GGA-PBEsol predicts that the band of the Si-O stretch of OH bonded to Si (mixed with the motion of the slab's own bonds; 4 modes per cell) at the reacting site before the step O-H* + SiMe3(NC4H8) → O-SiMe2(NC4H8)* + CH4 on amorphous SiO₂ surface carrying 4.1 × 10¹⁴ OH/cm² (1.5 nm² cell) (remark: not checked against measurements; one small patch, and a learned potential made the glass; rough, from few k-points) has an IR intensity per cell summed over both in-plane directions of 410 km/mol.